Calculated properties

crystal; case; functional; remark; result
exchange reaction Mo(CH3)Cl3(g) + Al(CH3)3(g) → Mo(CH3)2Cl2(g) + Al(CH3)2Cl(g); -; PW6B95-D3(BJ)//ωB97X-D3(BJ); not checked against measurements; reaction enthalpy at 298 K -39.7 kJ/mol
the gas-phase abstraction MoCp2Cl2 + SiH3 → MoCp2Cl + SiH3Cl; -; PW6B95-D3(BJ)//ωB97X-D3(BJ); the same calculation in ωB97M-V missed its lab check on transition metals' reaction enthalpies; reaction enthalpy at 298 K -166.5 kJ/mol
gas-phase protolysis Rh(EtCp)(chd) + HI → Rh(chd)I + EtCpH; EtCpH: 1-ethylcyclopentadiene, chd: 1,3-cyclohexadiene; ωB97M-V//ωB97X-D3(BJ); this method missed its lab check on transition metals' reaction enthalpies; "reaction enthalpy at 298 K 63.5 kJ/mol; Gibbs energy of reaction at 100 °C and 1 bar 44.1 kJ/mol; Gibbs energy of reaction at 200 °C and 1 bar 39.2 kJ/mol; Gibbs energy of reaction at 300 °C and 1 bar 34.6 kJ/mol; Gibbs energy of reaction at 400 °C and 1 bar 30.1 kJ/mol"
exchange reaction WH3F3(g) + BH3(g) → WH4F2(g) + BH2F(g); -; r2SCAN-D4//ωB97X-D3(BJ); not checked against measurements; reaction enthalpy at 298 K -21.0 kJ/mol